| Crystal | Symmetry | System | Theory | Remark | Result |
|---|---|---|---|---|---|
| HCOOH on 1 ML Cl-capped Si(111) (one Cl atop each top Si) | - | intact molecule, surface coverage 0.87 nm^-2 | HSE06-D3//r²SCAN+rVV10 | not checked against measurements | adsorption energy (negative if bound) -0.20 eV |
| amorphous In-Ga-Zn oxide (In:Ga:Zn = 3:1:1) | - | O atom (bonded to 2 In and 1 Ga; 3.48 Å from the defect) at interstitial H (charge -1; as a hydroxyl; nearest metals Ga at 2.4 Å, In at 2.5 Å, In at 2.6 Å, Ga at 2.9 Å and In at 3.1 Å) | r2SCAN | not checked against measurements; a learned potential made the glass; it may ionize in a larger cell; metals trap two of the electrons, and in HSE06 such forms are almost never as stable as charge +1; includes a lasting rearrangement of the glass; without the cell's charged background, about 0.2 eV higher per unit of positive charge; with the core hole its sign may differ | initial-state O 1s binding-energy shift (relative to its element's mean in the defect-free film) -0.61 eV; initial-state O 1s binding-energy shift (relative to the same atom without the defect) -0.38 eV |
| AbA BcB-stacked Janus bilayer WSSe (S-W-Se/Se-W-S) | - | anion sites in capitals, lowest plane first, at a biaxial strain of +2% | optB86b-vdW | not checked against measurements; sensitive to the choice of valence shells | interlayer spacing between the facing atomic planes 3.218 Å |
| amorphous indium gallium oxide (In:Ga = 1:2 in atomic ratio) with interstitial oxygen | - | E$_{F}$ − E$_{CBM}$ = 0, Δμ = 0 with respect to ½O$_{2}$ | DD-PBE0 | a learned potential made the glass; not checked against measurements, and a related check on crystals missed | standard deviation over sites of the formation energy (charge -2) 0.30 eV |
| wurtzite AlN | P63mc | Sr on Al's site, charge +1, spin 1, about Cs symmetry, nucleus: Al with 4 N at 1.85 to 1.90 Å, 1.9 Å from the atom with the most spin, mean of 4 alike | r²SCAN on HSE06 geometries | the isotropic part lacks core polarization | isotropic ²⁷Al hyperfine coupling a -12.4 MHz; axial ²⁷Al hyperfine coupling b (A∥ = a + 2b) 0.26 MHz |
| O3 adsorbed on Ir(211) precovered with 1.8 CH2CHCH2 per nm² | - | 1.09 nm² cell | rev-vdW-DF2 | a stray imaginary mode, so a lower structure may lie near; an adsorbed state may be short-lived; it may split as it lands | shortest bond from adsorbate O to surface Ir 1.93 Å; longest O-O bond length within the adsorbate 1.44 Å |
| O vacancy holding one H in amorphous In-Hf oxide (In:Hf = 5:1) | - | - | HISS | a learned potential made the glass; not checked against measurements | standard deviation over sites of the reaction energy per H of filling the vacancy from H2 gas (charge 0 when empty and +1 when filled, Fermi level at the conduction band minimum) 0.44 eV; standard deviation over sites of the reaction energy per H of filling the vacancy from H2 gas (charge +2 when empty and +1 when filled, Fermi level at the conduction band minimum) 0.61 eV |
| Ce_Sr-doped cubic SrTiO$_{3}$ (Pm-3m) at 6.25% Sr-site occupancy (1.0×10^21 cm^-3) | - | neutral dopants arranged periodically, fixed undoped r2SCAN cell, without spin-orbit interaction | LAK on r²SCAN geometries | not checked against measurements; forms that distort the whole host were lower | mean energy of the lowest majority-spin Ce f level in the conduction band (above the valence band edge) 3.14 eV; bottom of the lowest majority-spin Ce f level in the conduction band (above the valence band edge) 3.12 eV; top of the lowest majority-spin Ce f level in the conduction band (above the valence band edge) 3.18 eV; filling of the lowest majority-spin Ce f level in the conduction band 0.0 %; share on Ce of the lowest majority-spin Ce f level in the conduction band 92 % |